- α-cristobalite SiO2(101) slab terminated by 4.9 single Si–OH groups per nm² of surface, etch step (*CH2)(*O)2SiF + CH3F(g) → (*CH2)(*O)SiF2 + *OCH3 (CH3F breaking the Si-O back bond; CH2 in place of one of the site's O neighbours), 1.63 nm² cell: HSE06-D3(BJ)//r²SCAN+rVV10 (remark: not checked against measurements) initial-state adsorption energy Ead (negative for binding) -0.40 eV, product energy relative to the separated reactants 0.95 eV, relative energy of the product at the best site found (separated reactants as zero) 0.40 eV